We ran r2SCAN on orthorhombic Ru₃NiAl₄ in Cmmm (+0.8% uniaxial strain along [001]) and found that its density of states within about 0.2 eV of the Fermi energy is 0.481 states/eV per atom, its strain energy is 0.654 meV/atom and its uniaxial stress σ (positive in tension) is 2.039 GPa.
We ran HSE06 on orthorhombic NbPt₂ in Immm and found that its density of states within about 0.2 eV of the Fermi energy is 0.412 states/eV per atom, its average Fermi velocity is 7.987 10⁵ m/s, its Voigt–Reuss–Hill shear modulus is 123.0 GPa, its VRH-averaged elastic modulus E is 320.7 GPa, its ν_VRH is 0.304 and its polycrystalline longitudinal sound velocity is 5.051 km s⁻¹.